{"compound": "gas-phase reaction ZrH4 + H2S → ZrH3(SH) + H2", "method": "CCSD(T)//PBE0-D3(BJ)", "remark": "not checked against measurements; the reactants first form a complex; the barrier from the reactants' complex may be much higher", "one-step enthalpic barrier at 298 K, measured from the isolated reactants [kJ/mol]": -26.1}
{"compound": "gas-phase reaction CoCp(CO) + SiH3NHSiH3 → CoH(N(SiH3)2)Cp(CO)", "system": "second reactant: a molecular model of an imide bridge; surface modeled: silicon nitride", "method": "PBE0-D3(BJ)//ωB97X-D3(BJ)", "remark": "not checked against measurements", "Δ‡H at 298 K (singlet PES, referenced to separated reactants) [kJ/mol]": 77.9}